Computed values

At the RPA@r²SCAN level, WVSi3C5 (space group P3m1) shows a formation energy of 0.11 eV/atom.

At the LDA+SOC level, AuBe5-type UNi₅ (+4.5% biaxial strain in the (111) plane) shows an energy relative to the unstrained cell of 49.99 meV/atom and a mean in-plane stress, positive in tension of 13.80 GPa.